formula, symmetry, system, functional, remark, result
tetragonal BaMn₂P₂, I4/mmm, -, a test of r²SCAN's magnetic order (no splitting calculated), -, mean altermagnetic splitting in HSE06 0.000 eV
monoclinic Nb₆C, C2/m, -, r²SCAN, -, volume 16 Å³/atom
GdTi4Fe5, P4/m, -, r²SCAN, -, density 6.93 g/cm³; energy above competing phases 166 meV/atom; cohesive energy 4.64 eV/atom; states at Fermi level 0.83 per eV per atom
tetragonal NiPd₅, P4/mmm, "double counting: fixed, bands: pbesol, kelvin: 600", "PBEsol+DMFT at 600 K with a fixed double counting, paramagnetic", -, "paramagnet's gap by DMFT 0.0 eV; mass enhancement by DMFT 1.50; electronic heat capacity coefficient γ by DMFT, per formula unit 52.3 mJ/(mol K²); paramagnet's largest lasting local moment along one axis by DMFT 0.61 μB; largest instantaneous local moment along one axis by DMFT 1.08 μB"
tetragonal Sr₄Tc₅O₁₅, P4/m, -, r²SCAN, -, net magnetic moment 0.0 μB/atom
cubic Mn₂NbGa, Fm3̄m, -, r²SCAN+rVV10, -, net magnetic moment 1.4 μB/atom
SrPrMn2O5F, P21, -, a test of r²SCAN's magnetic order (no splitting calculated), not an altermagnet, mean altermagnetic splitting in HSE06 0.000 eV
tetragonal Cu₉Co₈Se₁₆, I4̄2m, -, GGA-PBEsol, -, calculated band gap 0.0 eV
tetragonal NaInGe, P4/nmm, -, r²SCAN, -, shear modulus 13 GPa; Young's modulus 35 GPa
monoclinic BaBiCuF₇, P2/c, -, r²SCAN, -, largest atomic moment 0.76 μB; magnetisation 0.00 T; lead of parallel spins over the best other order -22.4 meV per magnetic atom
orthorhombic ZnSc₂S₄, Imma, -, r²SCAN, -, volume 20 Å³/atom
CaCoCrVSe6, P312, -, r²SCAN, -, density 5.07 g/cm³; energy above competing phases 188 meV/atom; cohesive energy 3.86 eV/atom; states at Fermi level 0.39 per eV per atom
Al3OF7, Pmn21, -, G₀W₀@r²SCAN, -, least direct gap by G0W0 from r2SCAN 10.69 eV; excess of the least direct gap over the band gap by G0W0 from r2SCAN 0.00 eV
trigonal HgBH₃Te, P3₁, -, HSE, -, calculated least direct gap 3.38 eV
trigonal Cr₂Mn, P3̄m1, (202̄1)-oriented surface, r²SCAN+rVV10, -, work function 3.8 eV
orthorhombic Cr₃Rh₅, Amm2, -, r²SCAN, -, volume 14 Å³/atom